Simulation summary

With DFT-LDA, we obtain for Pd4Mo4V3Ti in #107 (remark: doubtful: it includes the strain energy of another functional's geometry) a mixing energy relative to VMoPd and TiMoPd in the P4/nmm structure of -4.194 meV per atom.
Calculations on Pd2Mo2VTi in #74 with vdW-DF2 (remark: doubtful: it includes the strain energy of another functional's geometry) yield a mixing energy relative to VMoPd and TiMoPd in the P4/nmm structure of -9.925 meV per atom.